Calculations on W₂FeB₂ (space group P4/mbm, #127) (uniaxial strain ∥ [001]: +1.5%, transverse dimensions constant) with TPSS yield a mean density of states in a window of roughly ±0.2 eV centred on E_F of 0.458 states/eV per atom, a spin polarization around the Fermi energy of -34.28 %, a highest spin magnetic moment among all atomic sites of 1.635 Bohr magnetons, a strain energy per atom of 3.666 meV/atom and a uniaxial stress σ (positive in tension) of 7.531 GPa.
With DFT (PBEsol), we obtain for Y₂PdGe₆ (space group Amm2, #38) (remark: doubtful: the k-mesh, or the interpolation on it, may be too coarse) a mean density of states in a window of roughly ±0.2 eV centred on E_F of 0.267 states/eV per atom.
With rMS-RPBEl, we obtain for PbSiGe₂ (space group Pmm2, #25) a mean density of states in a window of roughly ±0.2 eV centred on E_F of 0.080 states/eV per atom.
Calculations on IrCo (space group I4₁/amd, #141) with optB88-vdW yield a mean density of states in a window of roughly ±0.2 eV centred on E_F of 1.277 states/eV per atom, a mean magnitude of the group velocity on the Fermi surface of 3.717 10⁵ m/s, a spin polarization around the Fermi energy of -19.41 % and a highest spin magnetic moment among all atomic sites of 0.678 Bohr magnetons.
With optB88-vdW, we obtain for Pt₃CuGe₆ (space group R3̄m, #166) (uniaxial strain ∥ [0001]: +3%, transverse dimensions constant) a mean density of states in a window of roughly ±0.2 eV centred on E_F of 0.364 states/eV per atom.
With GFN1-xTB (tight binding), we obtain for Si₃Ge₆C (space group R3m, #160) (+2% uniaxial strain parallel to [0001]) a mean density of states in a window of roughly ±0.2 eV centred on E_F of 0.120 states/eV per atom.
With AM05, we obtain for ScHf2NbC4 (space group P2/m) a mean density of states in a window of roughly ±0.2 eV centred on E_F of 0.165 states/eV per atom.
Calculations on TaMoIr₂Co₄ (space group Cmmm, #65) with DFT (PBEsol) yield a mean density of states in a window of roughly ±0.2 eV centred on E_F of 0.798 states/eV per atom, a spin polarization around the Fermi energy of 10.41 % and a highest spin magnetic moment among all atomic sites of 0.175 Bohr magnetons.
With DFT (PBEsol), we obtain for Co3Ni5 (space group P4/mmm) a mean density of states in a window of roughly ±0.2 eV centred on E_F of 1.025 states/eV per atom, a spin polarization around the Fermi energy of -69.72 %, a highest spin magnetic moment among all atomic sites of 1.681 Bohr magnetons and a m_L (most magnetic element) of 0.075 Bohr magnetons.
Calculations on Y₂NiGa (space group P4/mmm, #123) with SG4 yield a mean density of states in a window of roughly ±0.2 eV centred on E_F of 0.630 states/eV per atom and a mean magnitude of the group velocity on the Fermi surface of 3.901 10⁵ m/s.
With rSCAN, we obtain for Ta₃NbN₄ (space group Imm2, #44) a mean density of states in a window of roughly ±0.2 eV centred on E_F of 0.033 states/eV per atom.
Calculations on Ir₃B₂ (space group Imma, #74) with DFT (PBEsol) yield a mean density of states in a window of roughly ±0.2 eV centred on E_F of 0.353 states/eV per atom.
With LDA (VWN), we obtain for TiRhPdGa (space group F-43m) a mean density of states in a window of roughly ±0.2 eV centred on E_F of 0.895 states/eV per atom and a mean magnitude of the group velocity on the Fermi surface of 2.624 10⁵ m/s.
Calculations on ScNi₂Cd (space group Fm3̄m, #225) (using the ScPd₂Cd cell parameters) with TM yield a mean density of states in a window of roughly ±0.2 eV centred on E_F of 0.803 states/eV per atom, a mean magnitude of the group velocity on the Fermi surface of 4.350 10⁵ m/s and a highest spin magnetic moment among all atomic sites of 0.001 Bohr magnetons.
Calculations on Ir₂InB (space group Cmcm, #63) (+0.5% uniaxial strain parallel to [010]) with r2SCAN meta-GGA (remark: doubtful: the average over energy may be far from the value at the Fermi level itself, and can even change the other way) yield a mean density of states in a window of roughly ±0.2 eV centred on E_F of 0.291 states/eV per atom.
With HISS, we obtain for Ta₅Cr₄Ni (space group P4/mmm, #123) a mean density of states in a window of roughly ±0.2 eV centred on E_F of 0.531 states/eV per atom.